Simulation summary

When Ti$_{5}$Te$_{4}$ (I4/m, No. 87) is calculated with r2SCAN, the ρ$_{calc}$ is 5.97 g/cm^3, the energy relative to competing phases is -83 meV/atom, the cohesive energy (E$_{coh}$) is 4.40 eV/atom and the total DOS at the Fermi energy is 0.52 per eV per atom. We ran r²SCAN+rVV10 on Y$_{7}$Bi$_{4}$ (C2/m, No. 12) and found that its ρ$_{calc}$ is 7.29 g/cm^3, its energy relative to competing phases is 38 meV/atom, its cohesive energy (E$_{coh}$) is 4.51 eV/atom and its total DOS at the Fermi energy is 0.66 per eV per atom. Experimentally, ScP (Fm-3m) has a cohesive energy of 1062 kJ/mol (heats of formation). Experimentally, ScP (NaCl type, Fm-3m) has a density of 3.365 g/cm³ (powder, x-ray density). When ScP (F-43m) is calculated with r2SCAN, the ρ$_{calc}$ is 2.43 g/cm^3 and the cohesive energy (E$_{coh}$) is 4.86 eV/atom. When Sc$_{8}$C$_{2}$N$_{3}$ (C2/m, No. 12) is calculated with r2SCAN, the ρ$_{calc}$ is 3.61 g/cm^3, the energy relative to competing phases is 23 meV/atom, the cohesive energy (E$_{coh}$) is 6.01 eV/atom and the total DOS at the Fermi energy is 0.31 per eV per atom. We ran rev-vdW-DF2 on Zr$_{7}$Mo$_{16}$SiO$_{64}$ (C2/m, No. 12) and found that its ρ$_{calc}$ is 3.81 g/cm^3 and its energy relative to competing phases is 30 meV/atom. We ran r2SCAN on Ca$_{12}$CrV$_{7}$O$_{32}$ (P1, No. 1) and found that its ρ$_{calc}$ is 3.55 g/cm^3, its energy relative to competing phases is 3 meV/atom and its cohesive energy (E$_{coh}$) is 5.96 eV/atom. When Zr5Sn3Si (P63/mcm) is calculated with r2SCAN, the ρ$_{calc}$ is 7.29 g/cm^3, the energy relative to competing phases is -49 meV/atom, the cohesive energy (E$_{coh}$) is 5.54 eV/atom and the total DOS at the Fermi energy is 0.52 per eV per atom. When AgMo2SbO8 (C2/m) is calculated with r²SCAN+rVV10, the ρ$_{calc}$ is 5.85 g/cm^3, the energy relative to competing phases is 58 meV/atom and the cohesive energy (E$_{coh}$) is 5.13 eV/atom. When Ba5In2O2 (Amm2) (no spin) is calculated with r²SCAN+rVV10, the ρ$_{calc}$ is 5.38 g/cm^3, the cohesive energy (E$_{coh}$) is 3.86 eV/atom and the total DOS at the Fermi energy is 0.439 per eV per atom. Experimentally, W (Pm-3n) has a density of 19 g/cm³ (β (A15)). When A15 W is calculated with PBEsol, the ρ$_{calc}$ is 19.16 g/cm^3, the energy relative to competing phases is 96 meV/atom and the total DOS at the Fermi energy is 0.34 per eV per atom. When Na$_{2}$ReO$_{3}$ (P2$_{1}$/m, No. 11) is calculated with r²SCAN+rVV10, the ρ$_{calc}$ is 7.23 g/cm^3, the energy relative to competing phases is 101 meV/atom and the cohesive energy (E$_{coh}$) is 4.89 eV/atom. When Gd$_{12}$BiNb$_{3}$O$_{28}$ (C2/m, No. 12) is calculated with r2SCAN, the ρ$_{calc}$ is 7.71 g/cm^3, the energy relative to competing phases is 5 meV/atom and the cohesive energy (E$_{coh}$) is 6.78 eV/atom. When Hf27C18N9H (P3m1) (no spin) is calculated with r2SCAN, the ρ$_{calc}$ is 12.93 g/cm^3, the cohesive energy (E$_{coh}$) is 7.80 eV/atom and the total DOS at the Fermi energy is 0.154 per eV per atom. We ran r2SCAN on BiInSeS$_{2}$ (P2$_{1}$/m, No. 11) and found that its ρ$_{calc}$ is 5.75 g/cm^3, its energy relative to competing phases is 42 meV/atom and its cohesive energy (E$_{coh}$) is 3.18 eV/atom. When La5Sb4S (R-3m) is calculated with r²SCAN+rVV10, the ρ$_{calc}$ is 6.15 g/cm^3, the energy relative to competing phases is 21 meV/atom, the cohesive energy (E$_{coh}$) is 5.23 eV/atom and the total DOS at the Fermi energy is 0.26 per eV per atom. When La2MgTe4 (I-42d) is calculated with r²SCAN+rVV10, the ρ$_{calc}$ is 6.14 g/cm^3, the energy relative to competing phases is 87 meV/atom and the cohesive energy (E$_{coh}$) is 4.45 eV/atom.